{"compound": "SrPt2SnBi", "space_group": "P21/m", "method": "r2SCAN+rVV10", "ρλ figure of merit along the worst transport axis [×10⁻¹⁶ Ω m²]": 44.8}